DFT results

Q: What does HSE give for Sc5C in R-3m, rhombohedral?
A: The atomic volume is 21.6 Å³/atom.

Task: estimate the GGA-PBEsol result for TiAuGa in F-43m, cubic ((001)-plane biaxial strain: -3.6%, cell clamped out of plane).
Answer: E(ε) − E(0) 46.62 meV/atom and average in-plane stress (σxx + σyy)/2 (tensile > 0) -12.34 GPa

Q: What does HSE give for GaAlS2Se in Cm, monoclinic?
A: The electron effective mass is 0.26 m0.

Task: estimate the GW (G₀W₀@r2SCAN) result for ordered SiS0.5Te1.5 in Cm, monoclinic.
Answer: computed bandgap 1.88 eV

Q: What does GGA-PBEsol give for In3GaSb4 in I-42m?
A: The bulk elastic modulus is 45 GPa.

Q: What does PET-MAD-S 1.6 (machine-learned potential) give for Sc2CuSn in F-43m, cubic (remark: doubtful: the cell is unstable against strain in DFT)?
A: The elastic stiffness constant C11 is 48.81 GPa, the elastic stiffness constant C12 is 95.59 GPa and the elastic stiffness constant C44 is -20.14 GPa.

Task: estimate the HSE result for Ca3Al4Zn2 in P-62m, hexagonal (in the unit cell of Ca3Al4Sn2).
Answer: computed bandgap 0.00 eV

Q: What does r²SCAN give for MgInBr2Cl in P4/mmm, tetragonal?
A: The atomic volume is 27.8 Å³/atom.